{"compound": "K2SiO3", "space_group": "#63", "method": "r2SCAN", "area-weighted mean surface energy from the Wulff construction [J/m2]": 0.48, "Wulff area fraction of the main facet family [%]": 45, "ECS flatness": 1.98, "equilibrium crystal shape (ECS) elongation": 1.44, "Wulff shape sphericity Ψ": 0.81, "formation energy of a 5-nanometer particle [eV/atom]": -2.445}
{"compound": "W25Re3GeAs", "space_group": "#99", "method": "r2SCAN", "area-weighted mean surface energy from the Wulff construction [J/m2]": 1.00, "Wulff area fraction of the main facet family [%]": 79, "ECS flatness": 7.18, "equilibrium crystal shape (ECS) elongation": 1, "Wulff shape sphericity Ψ": 0.52, "formation energy of a 5-nanometer particle [eV/atom]": 0.268}
{"compound": "cesium mercury tin selenide Cs2HgSnSe4", "space_group": "#13", "method": "r2SCAN+rVV10", "area-weighted mean surface energy from the Wulff construction [J/m2]": 0.21, "Wulff area fraction of the main facet family [%]": 41, "ECS flatness": 1.16, "equilibrium crystal shape (ECS) elongation": 2.25, "Wulff shape sphericity Ψ": 0.81, "formation energy of a 5-nanometer particle [eV/atom]": -0.805}
{"compound": "RbTa8B2Te8", "space_group": "#8", "method": "r2SCAN", "area-weighted mean surface energy from the Wulff construction [J/m2]": 0.12, "Wulff area fraction of the main facet family [%]": 37, "ECS flatness": 1.51, "equilibrium crystal shape (ECS) elongation": 7.17, "formation energy of a 5-nanometer particle [eV/atom]": -0.570}
{"compound": "Na2La2Ti2GeO10", "space_group": "#139", "system": "face: (0 0 1)", "method": "r2SCAN", "area-weighted mean surface energy from the Wulff construction [J/m2]": 0.77, "Wulff area fraction of the main facet family [%]": 55, "ECS flatness": 2.21, "equilibrium crystal shape (ECS) elongation": 1, "Wulff shape sphericity Ψ": 0.79, "formation energy of a 5-nanometer particle [eV/atom]": -2.939}
{"compound": "Hf3Ti3BBi2", "space_group": "#189", "method": "r2SCAN", "area-weighted mean surface energy from the Wulff construction [J/m2]": 1.46, "Wulff area fraction of the main facet family [%]": 51, "ECS flatness": 1, "equilibrium crystal shape (ECS) elongation": 1.24, "Wulff shape sphericity Ψ": 0.94, "formation energy of a 5-nanometer particle [eV/atom]": -0.147}
{"compound": "scandium titanium antimonide ScTiSb", "space_group": "#129", "method": "r2SCAN", "area-weighted mean surface energy from the Wulff construction [J/m2]": 1.10, "ECS flatness": 1.24, "equilibrium crystal shape (ECS) elongation": 1, "formation energy of a 5-nanometer particle [eV/atom]": -0.620}
{"compound": "A15 Ta", "experiment": "Ta (bcc, Im-3m): mean surface energy = 2.9 J/m² (best value, extrapolated to 0 K)", "method": "r2SCAN", "area-weighted mean surface energy from the Wulff construction [J/m2]": 2.68, "ECS flatness": 1, "equilibrium crystal shape (ECS) elongation": 1, "Wulff shape sphericity Ψ": 0.98, "formation energy of a 5-nanometer particle [eV/atom]": 0.394}
{"compound": "WB2O6", "space_group": "P2/c", "method": "r2SCAN", "area-weighted mean surface energy from the Wulff construction [J/m2]": 0.46, "Wulff area fraction of the main facet family [%]": 54, "ECS flatness": 2.2, "equilibrium crystal shape (ECS) elongation": 1.41, "Wulff shape sphericity Ψ": 0.74, "formation energy of a 5-nanometer particle [eV/atom]": -2.347}
{"compound": "KTi9Ta3C8O6", "space_group": "#157", "method": "r2SCAN", "area-weighted mean surface energy from the Wulff construction [J/m2]": 0.72, "Wulff area fraction of the main facet family [%]": 65, "ECS flatness": 4.13, "equilibrium crystal shape (ECS) elongation": 1, "Wulff shape sphericity Ψ": 0.64, "formation energy of a 5-nanometer particle [eV/atom]": -1.610}
{"compound": "KLaHf2Te2O12", "space_group": "P-3", "method": "r2SCAN", "area-weighted mean surface energy from the Wulff construction [J/m2]": 0.60, "Wulff area fraction of the main facet family [%]": 49, "ECS flatness": 2.95, "equilibrium crystal shape (ECS) elongation": 1, "Wulff shape sphericity Ψ": 0.74, "formation energy of a 5-nanometer particle [eV/atom]": -2.376}
{"compound": "Hf4TlInPbB2N", "space_group": "#160", "method": "r2SCAN", "area-weighted mean surface energy from the Wulff construction [J/m2]": 0.64, "Wulff area fraction of the main facet family [%]": 72, "ECS flatness": 4.64, "equilibrium crystal shape (ECS) elongation": 1, "Wulff shape sphericity Ψ": 0.63, "formation energy of a 5-nanometer particle [eV/atom]": -0.623}
{"compound": "intermetallic Fe2ReIn", "space_group": "#63", "method": "r2SCAN", "area-weighted mean surface energy from the Wulff construction [J/m2]": 0.74, "Wulff area fraction of the main facet family [%]": 74, "ECS flatness": 5.25, "equilibrium crystal shape (ECS) elongation": 1, "Wulff shape sphericity Ψ": 0.60, "formation energy of a 5-nanometer particle [eV/atom]": 0.205}
{"compound": "potassium vanadium oxide KVO3", "space_group": "#60", "method": "r2SCAN", "area-weighted mean surface energy from the Wulff construction [J/m2]": 0.28, "Wulff area fraction of the main facet family [%]": 68, "ECS flatness": 1.12, "equilibrium crystal shape (ECS) elongation": 2.28, "formation energy of a 5-nanometer particle [eV/atom]": -2.488}
{"compound": "titanium mercury boride Ti5HgB8", "space_group": "#187", "method": "r2SCAN", "area-weighted mean surface energy from the Wulff construction [J/m2]": 2.54, "Wulff area fraction of the main facet family [%]": 41, "ECS flatness": 1.75, "equilibrium crystal shape (ECS) elongation": 1, "Wulff shape sphericity Ψ": 0.88, "formation energy of a 5-nanometer particle [eV/atom]": -0.752}
{"compound": "magnesium titanium nitride MgTi2N3", "space_group": "#164", "method": "r2SCAN", "area-weighted mean surface energy from the Wulff construction [J/m2]": 1.33, "Wulff area fraction of the main facet family [%]": 100, "ECS flatness": 1, "equilibrium crystal shape (ECS) elongation": 1.01, "Wulff shape sphericity Ψ": 0.81, "formation energy of a 5-nanometer particle [eV/atom]": -1.582}
{"compound": "barium lead oxide Ba3PbO", "space_group": "#74", "method": "r2SCAN+rVV10", "area-weighted mean surface energy from the Wulff construction [J/m2]": 0.65, "Wulff area fraction of the main facet family [%]": 47, "ECS flatness": 1.02, "equilibrium crystal shape (ECS) elongation": 1.01, "Wulff shape sphericity Ψ": 0.95, "formation energy of a 5-nanometer particle [eV/atom]": -1.479}
{"compound": "cadmium titanium nitride Cd4Ti8N7", "space_group": "#164", "method": "r2SCAN", "area-weighted mean surface energy from the Wulff construction [J/m2]": 0.84, "Wulff area fraction of the main facet family [%]": 66, "ECS flatness": 3.65, "equilibrium crystal shape (ECS) elongation": 1, "Wulff shape sphericity Ψ": 0.67, "formation energy of a 5-nanometer particle [eV/atom]": -1.349}
{"compound": "Bi2O2Se", "space_group": "#139", "method": "r2SCAN+D4", "area-weighted mean surface energy from the Wulff construction [J/m2]": 0.62, "Wulff area fraction of the main facet family [%]": 31, "ECS flatness": 1.06, "equilibrium crystal shape (ECS) elongation": 1, "Wulff shape sphericity Ψ": 0.97, "formation energy of a 5-nanometer particle [eV/atom]": -1.010}
{"compound": "KTaW6Si6N18", "space_group": "C2/m", "method": "r2SCAN", "area-weighted mean surface energy from the Wulff construction [J/m2]": 0.72, "Wulff area fraction of the main facet family [%]": 81, "ECS flatness": 7.59, "equilibrium crystal shape (ECS) elongation": 1, "Wulff shape sphericity Ψ": 0.50, "formation energy of a 5-nanometer particle [eV/atom]": -0.888}
{"compound": "Zn", "space_group": "#194", "system": "face: (0 0 1)", "experiment": "Zn (phase not stated): mean surface energy = 0.868 J/m² (at melting point, in argon, zero creep)", "method": "r2SCAN", "remark": "with most of the surface rearranged", "area-weighted mean surface energy from the Wulff construction [J/m2]": 0.54, "Wulff area fraction of the main facet family [%]": 50, "ECS flatness": 1.85, "equilibrium crystal shape (ECS) elongation": 1, "formation energy of a 5-nanometer particle [eV/atom]": 0.080, "area fraction of {001} facets in the Wulff shape [%]": 48}
{"compound": "Sc2SeS", "space_group": "R-3m", "method": "r2SCAN", "area-weighted mean surface energy from the Wulff construction [J/m2]": 0.60, "Wulff area fraction of the main facet family [%]": 100, "ECS flatness": 1, "equilibrium crystal shape (ECS) elongation": 1.01, "Wulff shape sphericity Ψ": 0.81, "formation energy of a 5-nanometer particle [eV/atom]": -1.871}
{"compound": "cesium scandium telluride Cs3ScTe3", "space_group": "#12", "method": "r2SCAN+rVV10", "area-weighted mean surface energy from the Wulff construction [J/m2]": 0.23, "Wulff area fraction of the main facet family [%]": 44, "ECS flatness": 1.34, "equilibrium crystal shape (ECS) elongation": 1.31, "Wulff shape sphericity Ψ": 0.88, "formation energy of a 5-nanometer particle [eV/atom]": -1.301}
{"compound": "cerium vanadium oxide Ce6VO12", "space_group": "#148", "method": "r2SCAN", "area-weighted mean surface energy from the Wulff construction [J/m2]": 0.76, "Wulff area fraction of the main facet family [%]": 76, "ECS flatness": 1, "equilibrium crystal shape (ECS) elongation": 1.23, "Wulff shape sphericity Ψ": 0.86, "formation energy of a 5-nanometer particle [eV/atom]": -3.475}
{"compound": "lanthanum scandium gallium oxide La3Sc2Ga3O12", "space_group": "#230", "method": "PBEsol", "area-weighted mean surface energy from the Wulff construction [J/m2]": 1.33, "ECS flatness": 1, "equilibrium crystal shape (ECS) elongation": 1, "formation energy of a 5-nanometer particle [eV/atom]": -2.882}
{"compound": "lithium platinum titanium oxide Li2Pt2Ti2O9", "space_group": "#165", "system": "face: (0 0 1)", "method": "r2SCAN", "area-weighted mean surface energy from the Wulff construction [J/m2]": 0.75, "Wulff area fraction of the main facet family [%]": 68, "ECS flatness": 4.2, "equilibrium crystal shape (ECS) elongation": 1, "Wulff shape sphericity Ψ": 0.66, "formation energy of a 5-nanometer particle [eV/atom]": -1.946}
{"compound": "NaGd2Os5Si5", "space_group": "P4/nmm", "method": "r2SCAN", "area-weighted mean surface energy from the Wulff construction [J/m2]": 0.61, "Wulff area fraction of the main facet family [%]": 82, "ECS flatness": 8.36, "equilibrium crystal shape (ECS) elongation": 1, "Wulff shape sphericity Ψ": 0.48}
{"compound": "intermetallic BaIrSn", "space_group": "#129", "method": "r2SCAN+rVV10", "area-weighted mean surface energy from the Wulff construction [J/m2]": 0.53, "Wulff area fraction of the main facet family [%]": 44, "ECS flatness": 2.1, "equilibrium crystal shape (ECS) elongation": 1, "Wulff shape sphericity Ψ": 0.84, "formation energy of a 5-nanometer particle [eV/atom]": -0.378}
{"compound": "intermetallic MnFe2Hg", "space_group": "#129", "method": "r2SCAN", "area-weighted mean surface energy from the Wulff construction [J/m2]": 0.97, "Wulff area fraction of the main facet family [%]": 45, "ECS flatness": 2.29, "equilibrium crystal shape (ECS) elongation": 1, "Wulff shape sphericity Ψ": 0.83, "formation energy of a 5-nanometer particle [eV/atom]": 0.224}
{"compound": "copper indium tin selenide CuInSnSe4", "space_group": "#82", "method": "r2SCAN+rVV10", "area-weighted mean surface energy from the Wulff construction [J/m2]": 0.52, "Wulff area fraction of the main facet family [%]": 32, "ECS flatness": 1.69, "equilibrium crystal shape (ECS) elongation": 1, "Wulff shape sphericity Ψ": 0.90, "formation energy of a 5-nanometer particle [eV/atom]": -0.367}
{"compound": "V17Si40", "space_group": "P1", "method": "r2SCAN", "remark": "with most of the surface rearranged", "area-weighted mean surface energy from the Wulff construction [J/m2]": 1.02, "Wulff area fraction of the main facet family [%]": 67, "ECS flatness": 3.71, "equilibrium crystal shape (ECS) elongation": 1.02}
{"compound": "titanium oxide Ti9O17", "space_group": "#8", "method": "r2SCAN", "area-weighted mean surface energy from the Wulff construction [J/m2]": 0.68, "Wulff area fraction of the main facet family [%]": 44, "ECS flatness": 1.83, "equilibrium crystal shape (ECS) elongation": 1.32, "Wulff shape sphericity Ψ": 0.81, "formation energy of a 5-nanometer particle [eV/atom]": -3.192}